Simulation summary

compound & symmetry & method & remark & result & measured \\
\hline
Pb4CdS3Se2 & No. 160 & SevenNet-0 (machine-learned potential) & - & elastic tensor component C44 26.24 GPa; ν (Hill average) 0.345; longitudinal sound velocity vl (polycrystalline) 3.160 km s⁻¹; shear sound speed (polycrystalline) 1.536 km s⁻¹; θD from elastic constants 171.6 K & - \\
Ti-Co-Pd compound Ti2Co2Pd & No. 127 & PET-OMat-S (machine-learned potential) & - & elastic tensor component C44 57.41 GPa; ν (Hill average) 0.343; longitudinal sound velocity vl (polycrystalline) 5.623 km s⁻¹; shear sound speed (polycrystalline) 2.746 km s⁻¹; θD from elastic constants 385.0 K & - \\
Rh-Ni-Al compound Rh3NiAl6 & No. 156 & PET-OMat-S (machine-learned potential) & - & elastic tensor component C44 56.91 GPa; ν (Hill average) 0.319; longitudinal sound velocity vl (polycrystalline) 6.117 km s⁻¹; shear sound speed (polycrystalline) 3.156 km s⁻¹; θD from elastic constants 424.7 K & - \\
Ni4CuAl3 & P4/mmm & PET-OMat-S (machine-learned potential) & - & elastic tensor component C44 113.7 GPa; ν (Hill average) 0.361 & - \\
RuRh3 & P4/mmm & SevenNet-0 (machine-learned potential) & - & elastic tensor component C44 76.96 GPa; ν (Hill average) 0.397; longitudinal sound velocity vl (polycrystalline) 5.226 km s⁻¹; shear sound speed (polycrystalline) 2.158 km s⁻¹; θD from elastic constants 300.2 K & Rh0.75Ru0.25 (alloy, Fm-3m): Debye temperature 396.9 K (calorimetric, from 1.4 to 4.2 K data, low-temperature specific heat) \\
silver mercury bismuth oxide AgHg3BiO6 & No. 167 & SevenNet-l3i5+D3(BJ) (machine-learned potential) & doubtful: the cell is unstable against strain in DFT & elastic tensor component C44 18.83 GPa; ν (Hill average) 0.347; longitudinal sound velocity vl (polycrystalline) 2.976 km s⁻¹; shear sound speed (polycrystalline) 1.440 km s⁻¹; θD from elastic constants 189.9 K & - \\
Ni-Ag-In compound Ni2AgIn2 & No. 164 & PET-OMat-S (machine-learned potential) & - & elastic tensor component C44 26.74 GPa; ν (Hill average) 0.359; longitudinal sound velocity vl (polycrystalline) 3.947 km s⁻¹; shear sound speed (polycrystalline) 1.849 km s⁻¹; θD from elastic constants 238.4 K & - \\
Hf-Rh-Ni-Zn compound HfRhNiZn & No. 119 & MACE-MPA-0 (machine-learned potential) & - & elastic tensor component C44 83.90 GPa; ν (Hill average) 0.368; longitudinal sound velocity vl (polycrystalline) 4.539 km s⁻¹; shear sound speed (polycrystalline) 2.073 km s⁻¹; θD from elastic constants 283.4 K & - \\